{"compound": "SnSi3O8", "space_group": "Cmmm", "system": "-2.4% uniaxial strain along [001]", "method": "rigid-ion Morse (force field)", "total energy per atom referenced to zero strain [meV atom⁻¹]": 6.905, "uniaxial tensile stress (negative in compression) [GPa]": -10.25}
{"compound": "ScInN2", "space_group": "I-42d, No. 122", "method": "DFT-PBEsol", "formation enthalpy [eV atom⁻¹]": -0.9}
{"compound": "RuHfSn2O6", "space_group": "Fm-3m, No. 225", "method": "DFT-PBEsol", "ρ [g cm⁻³]": 7.981, "nearest-neighbor distance averaged over all atoms [Å]": 2.136, "a [Å]": 7.990, "average distance from the Ru site to its 6 nearest neighbors [Å]": 1.952}
{"compound": "In2PAs", "space_group": "P-4m2", "system": "+4.5% uniaxial strain along [001], other dimensions held", "method": "PET-OMAD-S (machine-learned potential)", "total energy per atom referenced to zero strain [meV atom⁻¹]": 13.36, "uniaxial tensile stress (negative in compression) [GPa]": 3.486}
{"compound": "HgNaP", "space_group": "P63mc, No. 186", "method": "PET-OMAD-S (machine-learned potential)", "Hill-averaged shear modulus GH [GPa]": 16.39, "VRH Young's modulus [GPa]": 42.08, "elastic stiffness coefficient c11 [GPa]": 99.76, "elastic stiffness coefficient c12 [GPa]": 35.03, "elastic stiffness coefficient c13 [GPa]": 6.99, "elastic stiffness coefficient c33 [GPa]": 38.06}
{"compound": "La2BiSb3", "space_group": "Aem2", "system": "-3% biaxial strain in the (001) plane", "method": "DFT (LDA)", "calculated VBM–CBM gap [eV]": 0.0}
{"compound": "TiTa3Mo4", "space_group": "Cmm2", "system": "+1% biaxial strain in the (010) plane, other dimensions held", "method": "PET-OMat-S (machine-learned potential)", "total energy per atom referenced to zero strain [meV atom⁻¹]": 4.651, "mean in-plane stress σ∥ (positive = tensile) [GPa]": 4.323}
{"compound": "ZrNb4C2N3", "space_group": "P-6m2, No. 187", "method": "PET-OMat-S (machine-learned potential)", "formation enthalpy [eV atom⁻¹]": -0.7}